First-principles data

## h-boron nitride (space group P6_3/mmc, no. 194), V(N)–C(B) complex, at the measured lattice, charge -1, spin 1/2, about C1 symmetry, nucleus: B with 2 N at 1.44 to 1.54 Å and 1 C at 1.71 Å, 1.71 Å from the atom with the most spin
DFT-HSE06 results
remark: this charge is never the stable one; in a test radical the isotropic part was over 25% off the all-electron value
principal ¹¹B hyperfine value (smallest in size): -21.0 MHz
principal ¹¹B hyperfine value (middle in size): -25.4 MHz
principal ¹¹B hyperfine value (largest in size): -29.1 MHz
core-polarization part of the isotropic ¹¹B hyperfine coupling: -1.48 MHz